First-principles data

Calculations on Fe3Si2W in P4/mmm with r²SCAN (remark: doubtful: two programs disagree under PBEsol) yield an optical constant n at 589 nm of 4.508, an extinction coefficient κ (λ = 589 nm) of 3.022 and an extinction coefficient κ (λ = 193 nm) of 2.076.
With r²SCAN, we obtain for the neutral V_Al defect (14-fold site) in Al3CuPd2 in P-3m1 (36-atom cell, from the pure elements) (remark: doubtful: it includes the strain energy of another functional's geometry) a defect formation energy of 1.35 eV.
Calculations on dehydroxylated pyrophyllite (Al2Si4O11) in P-1 with rev-vdW-DF2 yield an average electron effective mass of 0.50 m_0.
With HSE, we obtain for the (110) surface of FeCoNi4 in Pmm2 (8.0 Å film) a net magnetization of 1.41 Bohr magnetons per atom.
Calculations on Lu substituting for Ca in CaTi2O4 in Cmcm (1 in 6) with PBEsol+DMFT yield a maximum PM-phase persistent d-shell moment of 0.335 μ_B and a max. instantaneous d moment of 1.386 μ_B.
With r²SCAN-L, we obtain for S2Se2SnZr in C2/m a computed band gap of 0.20 eV.
With WC, we obtain for the (110) face of AuBa2La in P4mm (8.3 Å film) a density of electronic states g(E) within roughly 0.2 eV on either side of the Fermi level of 1.383 states/eV per atom.
With GGA-PBEsol, we obtain for the Ga_Cu defect in ilmenite-type CuO3V in R-3 (1 in 8) a substitution energy of -1.29 eV.
Calculations on Al6SrZn2 in P4/mmm with v2-sregTM (remark: doubtful) yield a density of electronic states g(E) within roughly 0.4 eV on either side of the Fermi level of 0.410 states/eV per atom.
Calculations on the (010) face of FMoNaO3 in P21/m (7.4 Å film) with HSE06@PBE yield a computed minimum vertical band gap of 5.149 eV.
With r²SCAN, we obtain for the (001) face of Ag2RaSe4Sn in I222 (8.5 Å film) an electron affinity χ of 3.86 eV.
Calculations on P substituting for S (next to 1 Hg and 3 Zn) in HgZn2S2Te in P3m1 (1 in 8) with r²SCAN+SOC yield a computed maximum bandgap in the neighbourhood of the Fermi energy of 0.344 eV and a computed HOMO-LUMO gap of 0.000 eV.